DFT-HSE06 gives ordered WS1.25Se0.75 in Pm (Pm chemical order, 25% hetero-pairs) (remark: doubtful: it includes the strain energy of another functional's geometry) an energy relative to the Pm order with 35% unlike pairs of -1.277 meV/atom.